Interstitial H in LiGaO2 (Pnma) was studied in the study of a defect in HSE06 (on r²SCAN+rVV10's structures), where its interstitial H donor level below the CBM (HSE06) equals 0.40 eV, its EA − E_VBM of the defect (HSE06) equals 5.19 eV and its deepest defect transition level measured from the nearer of the VBM and CBM (HSE06) equals 0.40 eV.